[r²SCAN+U] monoclinic Bi1 Cr1 F1 O4 (P2₁/c): ΔE_f = -1.80 eV atom⁻¹
[r2SCAN meta-GGA] rhombohedral Hf3 N4 Zr1 (011̄5) (R3̄m): surface energy γ = 1.91 J/m²
[r2SCAN meta-GGA] PbAs2O6 (P-31m): magnetization M = 0.00 μ_B/atom
[phonons at Γ and the response to a field (r²SCAN)] orthorhombic Ag1 In1 Te3 Zn1 (C222), temperature: 900, bands: hse06, carriers: electrons, doping: 19: DC dielectric constant specified in the AMSET settings = 12.1, effective polar optical phonon energy ħω_po = 21 meV